Computed values

Compound  Case  Functional  Remark  Result
reaction Sc(Me-amd)* → Sc(CH3NC(CH3)NCH2)* + H* on Sc/Si-terminated ScSi(010) (axes c < a < b)  Me-amd: N,N'-dimethylacetamidinate  RPBE//rev-vdW-DF2  this method puts whole depositions too far uphill; the program warned about an electronic state  reaction energy for separately adsorbed reactants and products 0.16 eV
diamond cubic Si  defect pair of gold at a substitutional site and a single vacancy (Au_Si–Va_Si), charge -1, atom: Si with 3 Si at 2.36 to 2.43 Å and 1 Au at 2.65 Å, 2.1 Å from the defect  r2SCAN ΔSCF  such values missed their lab check; one k-point can split like atoms by about 0.3 eV; the frozen core may make Si's shifts 10 to 20% too large  E_B(Si 2p) − E_B(Si 2p, perfect crystal) -0.23 eV; initial-state term of ΔE_B(Si 2p) (defective minus perfect crystal) 0.03 eV; final-state term of the Si 2p CLS (referenced to the defect-free bulk) -0.26 eV